Simulation summary

diffusion of the pair of substitutional Mo and a vacancy on Ni sites along the (110) twin boundary in MnP-type NiSi by DFT-PBEsol (remark: not checked against measurements) → Em along [001] 2.34 eV, Em along [1-10] 2.34 eV, excess migration barrier over bulk for the easiest direction 0.23 eV, migration barrier in the easiest direction minus the bulk's, plus the segregation energy -0.66 eV
diffusion of the pair of substitutional W and a vacancy on Si sites in bulk C54 TiSi2 by DFT-r2SCAN (remark: not checked against measurements) → activation energy for migration 0.97 eV
diffusion of the pair of substitutional O and a vacancy on N sites along the Σ5 (310)[001] symmetric tilt grain boundary in rock-salt TiN by DFT-r2SCAN (remark: not checked against measurements) → Em along [001] 3.13 eV, Em along [1-30] 2.78 eV, excess migration barrier over bulk for the easiest direction -0.62 eV, migration barrier in the easiest direction minus the bulk's, plus the segregation energy -1.62 eV
Mo3Al in No. 223, Ta diffusion by exchange with a vacancy, replacing molybdenum, with a molybdenum-site vacancy as its partner by DFT-r2SCAN (remark: not checked against measurements; an upper bound; activation energies built on it missed their lab check) → Em along [100] 3.72 eV, Em (3D), upper bound 3.79 eV, highest saddle-point energy for solute jumps, relative to the most stable solute–vacancy pair 3.55 eV